Crystal & Space group & System & Functional & Remark & Result \\
\hline
Hf$_{2}$Zr$_{2}$VS$_{10}$ & P3m1, no. 156 & chlorine-for-sulfur substitution (site 2 of 10), site fraction 1/30 & MACE-MPA-0+D3(BJ) (machine-learned potential) & - & energy of substitution -0.97 eV \\
Ga3AlP2As2 & P-4m2 & Ge substituting for As, 1 in 8 & DFT (LDA) & doubtful & total magnetization of the cell 0.000 Bohr magnetons; largest atomic spin magnetic moment 0.000 Bohr magnetons \\
Mo$_{2}$SeTe$_{3}$ & P2/m, no. 10 & 2D sheet, 2-layer stack & r2SCAN+rVV10 & - & reciprocal of the direction-averaged inverse hole effective mass 0.636 m0 \\
NaBa$_{4}$B$_{3}$N$_{6}$ & Im$\bar{3}$m, no. 229 & carbon-for-nitrogen substitution, site fraction 1/12 & DFT-PBEsol & - & energy of substitution 4.00 eV \\
Ta2N & P-31m & - & r2SCAN+SOC & - & density of states within about 0.4 eV of the Fermi energy 0.346 states/eV per atom \\
Co$_{3}$Ni$_{3}$Cu & P6$_{3}$/m, no. 176 & - & MACE-MPA-0 (machine-learned potential) & - & G$_{Hill}$ 86.00 GPa; VRH Young's modulus 223.9 GPa; stiffness matrix element C11 317.8 GPa; stiffness matrix element C12 147.9 GPa; stiffness matrix element C13 101.5 GPa; stiffness matrix element C33 356.7 GPa \\
Ta$_{2}$Nb$_{2}$Mn & I4/mmm, no. 139 & titanium-for-tantalum substitution, site fraction 1/10 & DFT-HSE06 & doubtful: it includes the strain energy of another functional's geometry & energy of substitution 0.24 eV \\
TiNbWRu & Pmmm, no. 47 & neutral titanium on the niobium site, 32-atom simulation cell, with respect to the elemental phases & PET-OMAD-S (machine-learned potential) & - & formation energy -0.25 eV \\
Sc2Mn2Ga2C & C2/m & (100) surface, 13.0 Å film & r2SCAN+rVV10 & doubtful: the run may have ended in a false, metastable or unconverged electronic or spin state & net spin moment 0.93 Bohr magnetons per atom \\
In2Ga2Se3Te & Pm & sheet, 2 layers & HSE06+D3 & - & calculated lowest direct bandgap 1.628 eV \\
LuBiO$_{2}$ & R$\bar{3}$m, no. 166 & (11$\bar{2}$0) facet, 3.4 Å thick layer & DFT-HSE06 & doubtful: it includes the strain energy of another functional's geometry & specific surface energy 0.87 J/m2 \\
AuAl$_{8}$ & I4/mmm, no. 139 & (001) facet, 8.0 Å thick layer & WC & doubtful: it includes the strain energy of another functional's geometry & specific surface energy 1.02 J/m2 \\
NaLaTl$_{2}$I$_{6}$ & R3, no. 146 & - & DFT-PBEsol & - & bulk modulus B 14 GPa \\
LaTiGe$_{3}$ & P6$_{3}$/mmc, no. 194 & gadolinium-for-lanthanum substitution, site fraction 1/6 & DFT-HSE06 & - & energy of substitution 0.65 eV \\
ZrCr$_{6}$Ge$_{6}$ & P6/mmm, no. 191 & (10$\bar{1}$1) facet, 7.6 Å thick layer & r2SCAN+rVV10 & doubtful & workfunction 4.61 eV \\
WSi$_{2}$C$_{3}$ & Imm2, no. 44 & (100) facet, 4.6 Å thick layer & DFT-PBEsol & - & density of states within about 0.2 eV of the Fermi energy 0.235 states/eV per atom \\
ScIr$_{2}$In & Fm$\bar{3}$m, no. 225 & magnesium-for-indium substitution, site fraction 1/8 & DFT-PBEsol & - & density of states within about 0.4 eV of the Fermi energy 0.178 states/eV per atom \\
FeZn$_{2}$Al$_{4}$Ga$_{2}$ & Amm2, no. 38 & - & PET-OMat-S (machine-learned potential) & - & G$_{Hill}$ 20.99 GPa; VRH Young's modulus 57.83 GPa; highest Γ-point phonon frequency of the simulation cell 297.6 cm^-1; VRH Poisson's ratio 0.378; longitudinal wave velocity of the polycrystalline aggregate 4.542 km s⁻¹; isotropic aggregate V$_{S}$ 2.013 km s⁻¹ \\
ZrFeCo4 & F-43m & - & DFT-PBEsol & - & density of states within about 0.4 eV of the Fermi energy 1.212 states/eV per atom; degree of spin polarisation around E$_{F}$ -61.61 %; largest atomic spin magnetic moment 2.796 Bohr magnetons \\
RuNi$_{4}$Al$_{5}$ & C2/m, no. 12 & (100) facet, 11.8 Å thick layer & DFT-PBEsol & - & density of states within about 0.2 eV of the Fermi energy 0.441 states/eV per atom \\
MgLaRhSi2 & I-4m2 & (100) surface, 8.2 Å film & DFT-PBEsol & - & density of states within about 0.2 eV of the Fermi energy 0.671 states/eV per atom \\
KNa$_{2}$Au$_{3}$P$_{2}$ & R$\bar{3}$m, no. 166 & germanium-for-phosphorus substitution, site fraction 1/16 & PET-OMat-S (machine-learned potential) & - & energy of substitution 0.99 eV \\
RhPt$_{2}$Al$_{3}$ & - & film, in (110) orientation,, approximately 8 Å thick, with Cu on the outermost Al sites & DFT-PBEsol & - & density of states within about 0.2 eV of the Fermi energy 0.463 states/eV per atom \\
HfNbIn & I4mm, no. 107 & neutral indium-site vacancy, 27-atom simulation cell, with respect to the elemental phases & DFT-r2SCAN & - & formation energy 2.26 eV \\